DFT results

trigonal Y2Sc3Se5 [P3m1]
functional: r²SCAN
net spin moment: 0.00 μB/atom

3R-tungsten disulfide [R3m]
functional: r2SCAN+D4
net spin moment: 0.00 μB/atom

triclinic Ca6La6ScGa6Al6Hf6SbO48 [P1], (11-1)-oriented surface
functional: r²SCAN
surface energy per unit area: 1.39 J/m²

rhombohedral ZnMnO3 [R-3], temperature: 300
functional: r2SCAN+U
remark: without scattering by spins
phonon thermal conductivity κph in the direction where it is highest, from the Boltzmann equation with r2SCAN+U at room temperature: 12.37 W/(m·K)
average κL at room temperature without isotope scattering (r2SCAN+U, phonon BTE): 11.05 W/(m·K)
BTE-calculated LTC along the a axis at room temperature using r2SCAN+U: 12.37 W/(m·K)
κ_lat,b (300 K, BTE, r²SCAN+U): 12.37 W/(m·K)
κL along c at room temperature (r2SCAN+U, phonon BTE): 7.92 W/(m·K)

K2CuCdSiAs3 [Pm], (10-1) surface
functional: r2SCAN+rVV10
remark: may be polar
surface energy per unit area: 0.48 J/m²

triclinic Cr3(P2O7)2 [P-1]
functional: harmonic phonons (r2SCAN+U, with PBEsol+U's Born charges)
r2SCAN+U frequency of the lowest zone-center optical mode (imaginary reported as negative): 92 cm⁻¹
⟨ωph⟩ (r2SCAN+U): 522 cm⁻¹
r2SCAN+U ZPE: 97.1 meV atom⁻¹
highest lattice vibrational frequency from r2SCAN with a Hubbard U correction: 1305 cm⁻¹

Sc3As2Se [Immm]
functional: r²SCAN
K0: 90 GPa

rhombohedral Na3Zr4Se7 [R3]
functional: r²SCAN
spectral width of the hyperbolic region: 0.00 eV
C*ab: 19
CIELAB lightness: 46
a* value: 18
b*: -7
minimum plasma frequency over polarization directions: 2.46 eV

triclinic TlPb6BiNiSi6O21 [P-1]
functional: r²SCAN
rigidity modulus: 30 GPa
Young modulus: 73 GPa

monoclinic Pd2TiO6 [C2/m]
functional: r²SCAN
heat of formation: -1.37 eV per atom

orthorhombic NbPo3 [Cmcm]
functional: GGA-PBEsol
logarithmically averaged phonon energy ħω_log including SOC: 10.6 meV
λ⟨ω²⟩ with SOC: 72 meV²

RbAgCuTaTe4 [Ama2]
functional: HSE
calculated Eg (direct): 1.80 eV
calculated band gap with SOC: 1.75 eV

Ba3Pd2S [P63/mmc], (20-21) surface
functional: r²SCAN
remark: may be polar
surface energy per unit area: 0.54 J/m²

monoclinic SnGeO4 [P2/c], (010)-oriented surface
functional: r²SCAN
surface energy per unit area: 1.45 J/m²

rhombohedral NaMgPdAgSb2 [R3m]
functional: r2SCAN+rVV10, from the optical spectrum
Drude plasma frequency: 5.24 eV

tetragonal MgNiO2 [P4_2/mmc], (112)-oriented surface
functional: r2SCAN+U
surface energy per unit area: 2.86 J/m²

Sc6C2O2N [C2/m]
functional: r²SCAN
K0: 146 GPa

NaLi2Al3(N3)3N3 [Pmn21]
functional: DD-r2SCANH
calculated band gap: 5.42 eV

hexagonal CaNb2CN2 [P6_3/mmc]
functional: anisotropic Eliashberg theory in PBEsol
Tc obtained by solving the anisotropic Eliashberg equations: 3.0 K

SrBi2Ti2Nb2O12 [P-4m2]
functional: r²SCAN
V/N: 12.9 Å³ per atom

monoclinic CaSb2O4 [C2/m]
functional: r2SCAN with the gap of HSE06, with independent particles
193 nm k value of the film: 1.05
193 nm refractive index (RI) of the film: 2.20

GaTaO4 [Pnc2], (001) surface
functional: r²SCAN
surface energy per unit area: 1.17 J/m²

cubic InSb3O6 [Ia-3]
functional: r2SCAN+rVV10
heat of formation: -1.30 eV per atom

trigonal K3Ba4Mn12Ga4As16 [P-3m1], (10-10)-oriented surface
functional: r²SCAN
electron work function: 2.72 eV

tetragonal Li2Sc3Mg2Ni4Zn3Sb7 [I-4m2], (001)-oriented surface, without spin polarization
functional: r²SCAN
surface energy per unit area: 0.62 J/m²

tetragonal NaZnP [P4/nmm]
functional: HSE
assured n-type complexity factor calculated with the HSE06 hybrid functional: 2.1
assured electron density-of-states effective mass (HSE06): 0.47 m_0
minimum vertical separation between the two lowest conduction bands near the CBM (HSE06, up to 5 eV): 0.16 eV
HSE06 max(⟨me*⟩, ⟨mh*⟩): 0.48 m_0

orthorhombic BeGeN2 [Pmc2_1]
functional: r²SCAN
heat of formation: -0.77 eV per atom

InGa4Al5Sb8As2 [P2]
functional: r2SCAN, on the structure from r2SCANh
ion-clamped dielectric constant from the r2SCAN meta-GGA: 11.94

tetragonal CdZn(CN2)2 [I-42d]
functional: HSE
calculated Eg (direct): 3.70 eV

cubic PdGeS [P2_13], temperature: 300
functional: r2SCAN+rVV10
c-axis κ_lat at room temperature from first-principles Boltzmann transport (r²SCAN): 19.95 W/(m·K)

hexagonal RbBa4(AsO4)3 [P6_3]
functional: r2SCAN0
remark: without LO-TO splitting
maximum zone-center phonon frequency (no LO-TO splitting): 892 cm⁻¹

trigonal Cs2PtIr2Te6 [P-31m], temperature: 300, bands: hse06, carriers: holes, doping: 19
functional: r2SCAN's bands fitted to HSE06's (with spin-orbit coupling)
HSE06+SOC band gap of the bands used: 0.78 eV